Simulation summary

1. calcium titanate (Amm2): DFT (PBE) electron effective mass 0.80 m0